{"compound": "reaction Al(EtCp)I* → Al(EtCp)* + I* on Al/Ir-terminated IrAl(110)", "method": "harmonic transition-state theory on rev-vdW-DF2", "remark": "this method missed its lab check on barriers; the barrier may be far too high, as the path may not begin at the reactant's lowest pose; no saddle, as the path falls straight to the products", "log10 of the forward rate constant in s⁻¹ (200 °C)": 8.0, "log10 of the forward rate constant in s⁻¹ (300 °C)": 9.1, "log10 of the forward rate constant in s⁻¹ (400 °C)": 9.9, "log10 of the backward rate constant in s⁻¹ (300 °C, per site at unit coverages)": 6.6}
{"compound": "amorphous InGaZnO4", "system": "O atom (neighbours Zn at 1.86 Å (which has 3 O), Ga at 1.87 Å (4 O), Ga at 1.91 Å (4 O); 2.46 Å from the defect) at an O vacancy (charge 0; the missing O was bonded to 2 Ga and 2 Zn; nearest metals Ga at 1.4 Å, Zn at 1.6 Å, Zn at 2.3 Å, Ga at 2.4 Å and Zn at 3.5 Å), 1 eV broadening, energy scale calibrated to ZnO's measured peak", "method": "r2SCAN with a full core hole", "remark": "such values missed their lab check; a learned potential made the glass", "onset of the O K-edge absorption (where the cross-section reaches 0.25 Mb) [eV]": 532.69, "centroid of the O K-edge absorption (over 528 to 548 eV) [eV]": 538.82, "peak energy of the O K-edge absorption (1st of 4 peaks) [eV]": 534.0, "peak energy of the O K-edge absorption (2nd of 4 peaks) [eV]": 535.7, "peak energy of the O K-edge absorption (3rd of 4 peaks) [eV]": 539.7, "peak energy of the O K-edge absorption (4th of 4 peaks) [eV]": 544.1}
{"compound": "free-standing (100) slab of nonpolar orthorhombic (Pbcn) ZrO2 with 5 cation layers", "system": "pristine surface, indexed using lattice parameters 5.0, 5.6 and 5.2 Å", "method": "r2SCAN+rVV10", "remark": "not checked against measurements; the Pbcn crystal isn't quite a minimum; it may have no barrier to the lower form; only metastable", "surface energy (mean of both faces) [J/m2]": 2.2, "energy relative to the bulk monoclinic (P21/c) phase [meV per cation]": 933.7, "energy above the lowest structure found for this film [meV per cation]": 102, "magnitude of the difference between its faces' vacuum levels [eV]": 0.00}
{"compound": "gas-phase electron-impact dissociative ionization CoOF + e⁻ → O⁺ + CoF + 2e⁻", "method": "PBE0-D3(BJ)//ωB97X-D3(BJ)", "remark": "not checked against measurements; a ground state's spin is unsure", "thermochemical threshold energy at 0 K [eV]": 18.21}
{"compound": "Ru interstitial in a-Ta2O5", "system": "q = 0, average of the lowest-energy sites of the cells", "method": "r²SCAN", "remark": "a learned potential made the glass", "Bader charge of Ru [e]": 0.61, "net spin moment [μB]": 0}
{"compound": "the reaction RuO(chd)* → RuO* + chd* on Ru(0001)", "system": "chd: 1,3-cyclohexadiene", "method": "rev-vdW-DF2", "remark": "this method missed its lab check; the barrier may be far too high, as the path may not begin at the reactant's lowest pose; only an estimate, as no saddle converged", "activation barrier from the adsorbed reactant [eV]": 1.60}
{"compound": "the gas-phase dissociation Ir(acac) → Ir + acac", "system": "acac: acetylacetonato", "method": "B2GP-PLYP-D3(BJ)//ωB97X-D3(BJ)", "remark": "not checked against measurements; includes a large, rough spin-orbit shift", "bond dissociation energy at 0 K [eV]": 3.37}
{"compound": "PdBi", "space_group": "P6_3/mmc, hexagonal", "system": "monocrystalline, zero surface specularity, mean over crystallographic orientations", "method": "r2SCAN+SOC + a Boltzmann size-effect model", "remark": "not checked against measurements; its bulk resistivity comes from a calculation that missed its lab check", "thin-film resistivity at 295 K (5 nm thick) [μΩ cm]": 26.8, "thin-film resistivity at 295 K (10 nm thick) [μΩ cm]": 20.7, "thin-film resistivity at 295 K (20 nm thick) [μΩ cm]": 17.5, "thin-film resistivity at 295 K (50 nm thick) [μΩ cm]": 15.6}
{"compound": "W_5/SiO2(101) (α-cristobalite, 4.9 Si-CH3 nm⁻²)", "system": "best structure from the search, no reaction with the substrate", "method": "GGA-PBEsol", "remark": "the same calculation in r2SCAN+rVV10 missed its lab check", "energy per atom relative to the bulk metal [eV]": 4.07, "binding energy per atom against free atoms (positive if bound) [eV]": 5.07}
{"compound": "SiC", "space_group": "F-43m", "system": "Sn on Si's site at the intrinsic stacking fault on (111), charge 0", "method": "PBEsol on rescaled r2SCAN geometries (VASP)", "remark": "not checked against measurements", "segregation energy (on the site nearest the fault plane, negative if bound) [eV]": -0.035}
{"compound": "aluminum nitride", "system": "vacancy–Ge complex (V(Al)–Ge(Al)), most stable configuration of each charge state", "method": "DD-r2SCAN", "remark": "not checked against measurements", "transition level above valence band (0/-1) [eV]": 2.56, "pressure coefficient of the transition level's height above the valence band (0/-1) [meV/GPa]": 1, "pressure coefficient of the transition level's depth below the conduction band (0/-1) [meV/GPa]": 43}
{"compound": "an O vacancy near the interface of amorphous HfO2 on amorphous In2O3", "system": "0.5 Å into the amorphous In2O3 from interface 2, at a site bonded to 1 Hf + 2 In, Fermi level at the VBM of amorphous In2O3, against O2 molecules", "method": "r²SCAN", "remark": "one site in one model; not checked against measurements", "formation energy (charge +1) [eV]": 2.16, "formation energy (charge 0) [eV]": 3.83}